r2SCAN+rVV10 gives wurtzite GaN with Zn on 8.33% of the cation sites and Zr on 8.33% of the cation sites ((0001) film at -2% biaxial strain, one quasi-random Ga40Zn4Zr4N48 cell) a cell volume divided by the number of cation sites of 22.74 Å3, a c/a lattice parameter ratio of 1.665, a mean wurtzite u value of 0.3735 and a mean in-plane stress (tensile positive) of -8.4 GPa.
r2SCAN+rVV10 gives Sr-Ta co-doped m-ZrO2 (P21/c), 3.12 cat% Sr and 6.25 cat% Ta (stress-free, one quasi-random Zr29Ta2SrO64 cell) a mean BEC of Ta of 6.30 e, a mean BEC of Zr of 5.32 e, a mean BEC of Sr of 2.61 e and a mean BEC of O of -2.65 e.
ωB97M-V//PBE0-D3(BJ) predicts that the gas-phase reaction TaCl4(hfac) → TaCl4 + hfac (hfac: hexafluoroacetylacetonato) (remark: not checked against measurements) has a reaction enthalpy for bond cleavage at 298 K of 389.5 kJ mol⁻¹, a Δ_rG (298 K, 1 bar) of 321 kJ mol⁻¹, a Δ_rG (500 K, 1 bar) of 274 kJ mol⁻¹ and a Δ_rG (700 K, 1 bar) of 227 kJ mol⁻¹.
a collision-limit estimate on r2SCAN-D4//PBE0-D3(BJ) predicts that the gas-phase reaction SnMe3(NHiPr) → SnMe3 + NHiPr (remark: not checked against measurements) has a log10(k∞,max/s⁻¹) at 200 °C of -10.2, a log10(k∞,max/s⁻¹) at 300 °C of -4.9 and a log10(k∞,max/s⁻¹) at 400 °C of -1.3.
rev-vdW-DF2//r2SCAN+rVV10 predicts that the reaction C2H4(g) → C2H4* (addition to dangling bonds; one C atom bonds to each site) at the two atoms of one dimer (bare Ge and bare Ge) on 2×1-reconstructed Si(001), otherwise H-terminated (2.36 nm² cell) (remark: r2SCAN+rVV10 missed its lab check on barriers) has an E_a from the adsorbed state of 0.31 eV, a ΔE_TS with reactants at infinite separation as reference of -0.30 eV and a barrier for the reverse reaction of 0.97 eV.
rev-vdW-DF2 gives Hf(OtBu)4 adsorbed on TiN(111), with a full layer of NH in the places of the next N (coverage 0.68 per nm², intact) (remark: not checked against measurements; an idealized termination) an E_slab+ads − E_slab − E_ads,free of -0.89 eV.
RPBE//rev-vdW-DF2 gives the surface step AlH3(N(CH3)3)* → AlH3* + N(CH3)3* on the Al/Ir-terminated IrAl(110) surface (remark: this method puts whole depositions too far uphill; a bond is so stretched that an adsorbate may be little more than its pieces) a reaction energy at infinite separation of the adsorbed species of 0.37 eV.
ωB97M-V without VV10//ωB97X-D3(BJ) predicts that gaseous Rh(CO)(PMe3) (name: carbonyl(trimethylphosphine)rhodium) has a μ_tot of 4.96 D.
r2SCAN+rVV10//rev-vdW-DF2 gives Mo(NH3)(CO)* → Mo(NH2)(CO)* + H* on the Mo/N-terminated β-Mo2N(001) surface (remark: the same calculation in rev-vdW-DF2 missed its lab check) a reaction barrier measured from the adsorbed reactant of 1.08 eV.
DFT (LDA) gives Sc-substituted wurtzite AlN (41.7% cation-site substitution) ((0001) film at -2% biaxial strain, one quasi-random Al28Sc20N48 cell) (remark: not checked against measurements) a unit-cell parameter a of 3.236 Å and a cell length c of 5.024 Å.
PBE0-D3(BJ)//ωB97X-D3(BJ) gives ion-pair production in the gas phase (e + SnCl(NH2)2 → SnCl(NH2)⁺ + NH2⁻ + e) (remark: not checked against measurements) a thermodynamic threshold energy at 0 K of 9.62 eV.
r2SCAN+rVV10 predicts that an O atom (bonded to 2 Si of the surface) of reacted NO (split into N (on Ni and Si) and O (on Si)) on bare NiSi(010), in the setting Pnma, whose b is the shortest axis (coverage 0.89 per nm²) (remark: the thin slab distorts; the surface is metastable, as it has a lower form; other products may be lower) has a length of the shortest bond from oxygen to surface silicon of 1.69 Å, a longest O–Si bond length to the surface of 1.70 Å and a vertical position with respect to the top non-H surface atom prior to adsorption of 1.2 Å.
transition-state theory on r2SCAN+rVV10 predicts that bis(cyclopentadienyl)ruthenium adsorbed on amorphous HfO2 with 6.7 OH per nm² (1.19 nm² cell) (remark: not checked against measurements; one patch of a glass that a learned potential made) has an Arrhenius activation energy for molecular desorption (250 °C) of 0.96 eV, a log10 of the desorption prefactor of the molecularly adsorbed species in s⁻¹ at 250 °C of 16.3, a common logarithm of k_des in s⁻¹ for the molecularly adsorbed species leaving intact at 150 °C of 4.8, a common logarithm of k_des in s⁻¹ for the molecularly adsorbed species leaving intact at 250 °C of 7.0, a common logarithm of k_des in s⁻¹ for the molecularly adsorbed species leaving intact at 350 °C of 8.5 and a common logarithm of k_des in s⁻¹ for the molecularly adsorbed species leaving intact at 450 °C of 9.5.
rev-vdW-DF2 gives RuH(PF3)* on Al-terminated RuAl(100) a minimum adsorbate–surface Ru–Al distance of 2.41 Å, a shortest Ru(adsorbate)–Ru(surface) bond length of 2.88 Å, a Ru–P bond length in the adsorbate of 2.18 Å, a longest F–P bond in the adsorbed species of 1.60 Å and a Ru–H bond length in the adsorbate of 1.64 Å.
ωB97X-D3(BJ) predicts that the ligand redistribution Nb(CH3O)5(g) + BH3(g) → NbH(CH3O)4(g) + BH2OCH3(g) has a length of the newly formed Nb–H bond in the first product of 1.77 Å, a Nb–H Mayer bond order in the first product (new bond) of 0.95, a Hirshfeld atomic charge of niobium in product 1 of 0.90 e, a length of the newly formed B–O bond in the second product of 1.34 Å, a Mayer bond order between the newly bonded B and O atoms in the second product of 1.38 and a Hirshfeld atomic charge of B in the second reaction product of 0.19 e.
r2SCAN+rVV10 gives polar orthorhombic (Pca21) ZrO2 with Lu on 12.5% of the cation sites and Ta on 12.5% of the cation sites (stress-free, one quasi-random Zr24Lu4Ta4O64 cell) a cell volume divided by the number of cation sites of 33.85 Å3 and a ⟨δ_polar⟩ of the anions from fluorite sites of 0.288 Å.
r2SCAN with HSE06 band edges predicts that an Y atom occupying a Ga lattice site (Y_Ga) in CuAu-I GaAlAs2 (an ordered alloy, with the pure elements as reservoirs) (remark: not checked against measurements) has an energy of defect formation with the Fermi level at the gap centre of -0.60 eV and a ground-state defect charge for E_F − E_V = E_g/2 of 0.00 e.
ωB97M-V//ωB97X-D3(BJ) predicts that the gas-phase ion-pair dissociation e⁻ + WCl5(SH) → WCl4(SH)⁺ (rearranged) + Cl⁻ + e⁻ (remark: not checked against measurements) has a thermodynamic threshold energy at 0 K of 6.21 eV.
rev-vdW-DF2 predicts that MoCp(CO)2(NO) adsorbed on Mo(321) precovered with 1.8 (Cp) per nm² (1.67 nm² cell) (remark: an adsorbed state may be short-lived) has a longest C–O bond in the adsorbed species of 1.41 Å, a Mo–N bond length in the adsorbate of 2.07 Å and a N–O bond length in the adsorbate of 1.47 Å.
hybrid DFT (HSE06) predicts that Al on Ti's site in tetragonal SrTiO3 [I4/mcm] (charge 0, spin 1/2, about C1 symmetry, nucleus: O with 2 Ti at 1.91 to 2.04 Å and 2 Sr at 2.65 to 2.73 Å, 2.72 Å from the atom with the most spin) (remark: this charge is never the stable one; some of the distortion may be the host's own) has a site-projected net spin of p character (PAW sphere) of 0.051 electrons.
scalar-relativistic MP2 gives an isolated pair of neutral Mg and Ag atoms (lowest electronic state found, spin-unrestricted) (remark: unlike r2SCAN's) a 2M_S at R = 0.7 Å of 3 and a 2M_S at R = 1 Å of 3.
DD-PBE0 predicts that molecular O2 trapped interstitially in an amorphous In/Ga/Zn oxide, In:Ga:Zn = 5:1:6 (at a site beside a void where it rests at charge 0 as a triplet O2 molecule, with O bonded to no metal, and O bonded to no metal, Fermi level at the conduction band minimum, against O2 gas) (remark: a learned potential made the glass; not checked against measurements, and a related check on crystals missed; without dispersion; one site in one model; includes a lasting rearrangement of the glass) has a formation energy in charge state -2 of -0.49 eV.
HSE06 (relaxed in HSE06) predicts that molecular O2 trapped interstitially in an amorphous In/Ga/Zn oxide, In:Ga:Zn = 1:3:6 (Fermi level at the conduction band minimum, against O2 gas) (remark: a learned potential made the glass; not checked against measurements, and a related check on crystals missed; without dispersion) has a s.d. of the q = 0 defect formation energy (DFE) among sites next to voids of 0.41 eV, a s.d. of the q = -1 defect formation energy (DFE) among sites next to voids of 0.26 eV and a s.d. of the q = -2 defect formation energy (DFE) among sites next to voids of 0.44 eV.
RPBE at r2SCAN's lattice predicts that a Ge atom occupying a Si lattice site adjacent to an O atom occupying a C lattice site (Ge_Si–O_C) in 4H-silicon carbide [P63mc] (4H polytype, charge +2, C3v symmetry) has an interatomic distance d_O–Si from the defect O, averaged over 3 adjacent Si atoms of 1.945 Å.
ωB97X-D3(BJ) gives gaseous MoCpMe⁺ (quartet, cation of: (cyclopentadienyl)(methyl)molybdenum) a Mo Hirshfeld charge of 0.78 e, a Hirshfeld partial charge on the cyclopentadienyl (Cp) ligand of 0.31 e, a Hirshfeld charge of the methyl ligand of -0.09 e, a Hirshfeld spin population ρ_spin(Mo) of 2.72, a Hirshfeld spin population on the Cp ligand of 0.20 and a spin population on the CH₃ ligand from Hirshfeld analysis of 0.08.
transition-state theory on ωB97M-V//r2SCAN+rVV10 with a CCSD(T) cluster correction gives the etch step (*Si)2(*SiH)Si(OH) + HF(g) + HF(g) → (*Si)(*SiH)SiF(OH) + *SiH + HF(g) (HF breaking the Si-Si back bond, with a second HF as the proton's relay) on half-OH, half-H terminated Si(100)-(2×1) surface (one of each per dimer, every OH on the same side of the row) (1.18 nm² cell) (remark: r2SCAN+rVV10 missed its lab check on barriers) a log10 k_ads→TS (s⁻¹) at 25 °C, adsorbed state as reactant of -16.6, a log10 k_ads→TS (s⁻¹) at 250 °C, adsorbed state as reactant of -3.7 and a log10 k_ads→TS (s⁻¹) at 600 °C, adsorbed state as reactant of 3.2.
r2SCAN+rVV10 predicts that the reaction O-SiH2(NEt2)* → O-SiH3* + EtN=CHMe (β-hydride elimination; following O-H* + SiH2(NEt2)2 → O-SiH2(NEt2)* + HNEt2; the grafted Si is bonded to one O of the surface) on amorphous SiO2 with 4.1 OH groups per square nanometer (1.45 nm² cell) (remark: not checked against measurements; one patch of a glass that a learned potential made) has an energy of reaction to the separated products of 2.26 eV, a reaction energy ΔE before by-product desorption, products adsorbed of 1.39 eV and a product desorption energy of 0.87 eV.
PBEsol ΔSCF on HSE06 geometries predicts that a Ga atom (bonded to 3 As at 2.38 to 2.44 Å; 3.2 Å from the defect's centre; 3.9 Å into the In0.5Ga0.5As from the interface) at an As vacancy (charge +1; 1.9 Å into the In0.5Ga0.5As from the interface) in a stack of Al2O3/In0.5Ga0.5As(001) with the substrate ending in a cation plane (remark: atoms' shifts narrowly missed their lab check; one small model of the interface; the alloy is an ordered stand-in) has a Ga 2p binding energy minus its average over interior sites of the In0.5Ga0.5As without the defect of 0.35 eV, a gallium 2p chemical shift excluding final-state screening, referred to the average photoemission line inside the In0.5Ga0.5As without the defect of 0.38 eV and a final-state contribution to the Ga 2p binding-energy shift relative to the mean line inside defect-free In0.5Ga0.5As of -0.03 eV.
HSE06 (relaxed in HSE06) gives an O vacancy holding two H in amorphous In-Ga-Zn oxide (In:Ga:Zn = 1:1:2) (8 sampled sites that can trap electrons, Fermi level at the conduction band minimum) (remark: a learned potential made the glass; not checked against measurements) a percentage of sites with q = +2 as the lowest-energy charge state of 88 % and a percentage of sites with q = 0 as the lowest-energy charge state of 12 %.
hybrid DFT (HSE06) predicts that magnesium palladium phosphide (MgPd5P) [P4/mmm] (remark: not checked against measurements) has a resistivity–mean free path product for transport along a, constant-λ approximation of 22.1 ×10⁻¹⁶ Ω m², a ρ₀λ product along c (constant mean free path approximation) of 14.8 ×10⁻¹⁶ Ω m² and a product of bulk resistivity and electron mean free path, averaged over current directions, with constant mean free path of 18.9 ×10⁻¹⁶ Ω m².
r2SCAN+rVV10//rev-vdW-DF2 gives the loss of the CH3CH(CH2)CH3 ligand from Al(CH3CH(CH2)CH3)I2* to form AlI2* and CH3CH(CH2)CH3* on the Al-terminated (110) surface of Al3Ti (remark: the same calculation in rev-vdW-DF2 missed its lab check; an adsorbate has partly split) a reaction barrier measured from the adsorbed reactant of 0.39 eV.
ωB97M-V/C-PCM//B3LYP-D4 with no outer waters and a literature proton hydration energy predicts that the reaction [ZnCl(H2O)5]⁺ ⇌ [ZnCl(OH)(H2O)2] + 2 H2O + H⁺ in aqueous solution (remark: the same calculation in ωB97M-V/SMD missed its lab check) has an acidity constant pK_a at 25 °C of 6.2.